First-principles data

When orthorhombic BaCaH$_{8}$Rb$_{4}$(100) (space group Pmna) is calculated with r²SCAN, the surface energy is 0.15 J/m².
When monoclinic H$_{2}$LiO$_{4}$V(100) (space group C2) is calculated with r2SCAN+rVV10, the surface energy is 0.35 J/m².
When tetragonal Ge$_{3}$MoZr$_{4}$(210) (space group I4/mcm) is calculated with LDA, the surface energy is 2.23 J/m².
When triclinic Cr$_{2}$La$_{3}$O$_{12}$Ru$_{2}$Sr(001) (space group P1) is calculated with r²SCAN, the surface energy is 1.40 J/m².